DFT results

We ran r²SCAN+rVV10 on C9H10EuNO12 [P-1] and found that its elastic constant (C11) is 82.5 GPa, its elastic constant (C12) is 13.6 GPa, its elastic constant (C13) is 19.6 GPa, its elastic constant (C22) is 35.8 GPa, its elastic constant (C23) is 26.5 GPa and its elastic constant (C33) is 48.1 GPa.
When O4SrTlV [P212121, no. 19] is calculated with r2SCAN meta-GGA, the elastic constant (C11) is 109 GPa, the elastic constant (C12) is 37.3 GPa, the elastic constant (C13) is 46.5 GPa, the elastic constant (C22) is 119 GPa, the elastic constant (C23) is 37.1 GPa and the elastic constant (C33) is 112 GPa.
We ran r2SCAN meta-GGA on Au4TaTi [P4/mmm, no. 123] and found that its elastic constant (C11) is 221 GPa, its elastic constant (C12) is 121 GPa, its elastic constant (C13) is 147 GPa, its elastic constant (C33) is 196 GPa, its elastic constant (C44) is 70.9 GPa and its elastic constant (C66) is 42.4 GPa.
We ran r2SCAN meta-GGA on AgMg3Y [P21/m, no. 11] and found that its elastic constant (C11) is 77.2 GPa, its elastic constant (C12) is 28.4 GPa, its elastic constant (C13) is 41.4 GPa, its elastic constant (C22) is 86.6 GPa, its elastic constant (C23) is 21.1 GPa and its elastic constant (C33) is 93.3 GPa.
When CoLaMnP2 [I-4m2, no. 119] is calculated with r2SCAN meta-GGA, the elastic constant (C11) is 179 GPa, the elastic constant (C12) is 42.6 GPa, the elastic constant (C13) is 65.4 GPa, the elastic constant (C33) is 111 GPa, the elastic constant (C44) is 51.1 GPa and the elastic constant (C66) is 64.3 GPa.
We ran r²SCAN+rVV10 on zincblende indium bismuthide and found that its elastic constant (C11) is 52.2 GPa, its elastic constant (C12) is 31.4 GPa and its elastic constant (C44) is 22.2 GPa.
When Ag5Al [C2/m, no. 12] is calculated with r2SCAN meta-GGA, the elastic constant (C44) is 21.7 GPa, the elastic constant (C55) is 24.9 GPa, the elastic constant (C66) is 35.4 GPa, the elastic constant (C15) is 16.8 GPa, the elastic constant (C25) is -18.1 GPa and the elastic constant (C35) is 2.0 GPa.
We ran r2SCAN meta-GGA on PSe3Y4 [Cmmm, no. 65] and found that its elastic constant (C44) is 33.6 GPa, its elastic constant (C55) is 85.0 GPa and its elastic constant (C66) is 32.7 GPa.
When Ca6Sn2O [P-3m1] is calculated with r2SCAN meta-GGA, the elastic constant (C11) is 91.6 GPa, the elastic constant (C12) is 20.0 GPa, the elastic constant (C13) is 13.8 GPa, the elastic constant (C33) is 93.3 GPa, the elastic constant (C44) is 20.6 GPa and the elastic constant (C14) is 0.3 GPa.
We ran r2SCAN meta-GGA on LaAg(SO4)2 [P-1] and found that its elastic constant (C11) is 165 GPa, its elastic constant (C12) is 53.7 GPa, its elastic constant (C13) is 52.8 GPa, its elastic constant (C22) is 108 GPa, its elastic constant (C23) is 48.3 GPa and its elastic constant (C33) is 118 GPa.
We ran r²SCAN+rVV10 on Ni2PdSe6 [C2/m, no. 12] and found that its elastic constant (C46) is 23.3 GPa.
When AuCoTi3 [Cmcm, no. 63] is calculated with r2SCAN meta-GGA, the elastic constant (C44) is 71.6 GPa, the elastic constant (C55) is 86.0 GPa and the elastic constant (C66) is 67.5 GPa.